Computed values

Hf$_5$AlSn$_2$ (C2/c, #15), neutral point defect V$_{Hf}$ (15-fold site), 32-atom simulation cell by DFT (r2SCAN) (remark: doubtful: the result may have an error that comes from the set-up or the analysis) => mean outward shift of the defect site's first shell of neighbours 0.003 Å
RbSbTe2 (R3m), (11-20) surface, 4.4 Å film by hybrid DFT (HSE06) => ionization potential 4.48 eV
InGa$_4$As$_2$Sb$_3$ (Cm, #8), point defect Se$_{Sb}$ (next to 4 Ga), 1/9 substitution by DFT (LDA) (remark: doubtful: it includes the strain energy of another functional's geometry) => substitution energy -0.12 eV
TiCu$_8$ (I4/mmm, #139) by DFT (PBEsol) => bulk modulus 161 GPa
marcasite-type RuN$_2$ by DFT (r2SCAN) => density of states within about 0.4 eV of the Fermi level 0.432 states/eV per atom
FeRhPd (P4/nmm, #129) by MACE-MPA-0 (machine-learned potential) => energy of formation -0.06 eV per atom
Sc$_2$NbPt$_9$ (P4/mmm, #123) by DFT (r2SCAN) => density of states within about 0.4 eV of the Fermi level 0.384 states/eV per atom
RuWNiCuAl$_4$ (Fmm2, #42) by BLYP (remark: doubtful: it includes the strain energy of another functional's geometry) => energy of formation -0.35 eV per atom
In3Al5PAs7 (R3m), neutral As vacancy (site 1 of 7), 48-atom cell by hybrid DFT (HSE06) (remark: doubtful: the k-mesh, or the interpolation on it, may be too coarse) => net spin moment of the cell 1 μB
Nb$_3$Mo$_3$PbGe (R3, #146) by hybrid DFT (HSE06) => volume 16.8 Å³ per atom
Cr3Si-type Nb$_3$Al, point defect Mg$_{Nb}$, 1/24 substitution by hybrid DFT (HSE06) => substitution energy 0.14 eV
Ag$_3$PSe$_4$ (Pmn2$_1$, #31), point defect Si$_{P}$, 1/4 substitution by DFT (r2SCAN) => substitution energy -0.85 eV
BeSiSb$_2$ (I$\bar{4}$2d, #122), point defect Al$_{Si}$, 1/8 substitution by PET-OMat-S (machine-learned potential) => substitution energy -0.25 eV
Ag14GaSn (Amm2), neutral Ag interstitial, 32-atom cell by DFT (r2SCAN) => density of states within about 0.4 eV of the Fermi level 0.241 states/eV per atom
NbW$_4$AlN$_6$ (P3m1, #156), point defect Mo$_{W}$ (site 4 of 4), Mo doping level: 25% by DFT (r2SCAN) => density of states within about 0.4 eV of the Fermi level 0.580 states/eV per atom
Na$_9$Ta$_2$VTe$_{12}$ (P3m1, #156) by hybrid DFT (HSE06) => volume 32.0 Å³ per atom
In2Ga3BAs6 (Pm) by DFT (PBEsol) => energy of formation -0.10 eV per atom
Mg$_2$Pd (I4$_1$/amd, #141), neutral point defect V$_{Mg}$ (6-fold site), 48-atom host supercell, Mg-rich regime by hybrid DFT (HSE06) (remark: doubtful: it includes the strain energy of another functional's geometry) => defect formation energy 1.68 eV
Y$_4$Co$_2$In$_3$Ga (Cm, #8) by DFT (PBEsol) => density 6.758 g/cm³, mean distance to the nearest neighbour 2.662 Å, lattice constant a 11.23 Å, lattice constant b 3.696 Å, lattice constant c 11.28 Å, β of the conventional cell 111.2 °
Ba3Pd2Cu2 (C2/m), (010) surface, 10.9 Å film by DFT (r2SCAN) => surface energy 0.71 J/m²
(11$\bar{2}$0) La$_2$GaAl$_2$Ge surface (P$\bar{6}$m2, #187), film thickness 6.5 Å by DFT (PBEsol) => surface energy 1.31 J/m²
Cr$_2$Al (P$\bar{3}$m1, #164) by MACE-MPA-0 (machine-learned potential) => volume 12.4 Å³ per atom
A15 V$_3$Pd, point defect Mn$_{Pd}$, 1/8 substitution by hybrid DFT (HSE06) => density of states within about 0.4 eV of the Fermi level 0.762 states/eV per atom
BaAg$_2$SnSe$_2$STe (P1, #1) by vdW-DF => computed band gap 0.44 eV
(100) Ru$_5$Ir$_4$ surface (I4/mmm, #139), film thickness 4.0 Å by hybrid DFT (HSE06) (remark: doubtful: it includes the strain energy of another functional's geometry) => surface energy 3.14 J/m²
Mg$_2$Cd$_2$SeTe$_3$ (R3m, #160), point defect In$_{Cd}$ (next to 4 Te), 1/8 substitution by GAM (remark: doubtful: it includes the strain energy of another functional's geometry) => substitution energy 0.82 eV
(100) NpAs$_2$ surface (P4/nmm, #129), film thickness 5.9 Å by DFT (LDA) => work function 4.01 eV
MgIn$_2$HfO$_6$ (R3, #146), neutral point defect In$_{Hf}$, 40-atom supercell, elemental reference states by optB86b-vdW (remark: doubtful: it includes the strain energy of another functional's geometry) => defect formation energy 7.81 eV
UB$_2$ (P6/mmm, #191) by HSE12s => density of states within about 0.4 eV of the Fermi level 0.556 states/eV per atom
ThIr$_2$Ge$_2$ (Cmme, #67), point defect Sn$_{Ge}$ (5-fold site), 1/12 substitution by hybrid DFT (HSE06) => density of states within about 0.4 eV of the Fermi level 0.379 states/eV per atom
Sr$_2$Ca$_3$LaTe$_6$ (C2/m, #12), point defect Ba$_{Sr}$, 1/6 substitution by SG4 => density of states within about 0.4 eV of the Fermi level 0.296 states/eV per atom
LaPd$_8$In$_2$ (P$\bar{1}$, #2) by DFT (PBEsol) (remark: doubtful: it relaxed to a cell whose proportions differ from the given one's by over 8%) => elastic Debye temperature 246.6 K